Nb1 Ti2, (001)-oriented film, roughly 13 Å in thickness, outermost Ti sites occupied by Ta by PBEsol+SOC => near-Fermi-level density of states (DOS, window half-width ≈ 0.2 eV) 1.332 states/eV per atom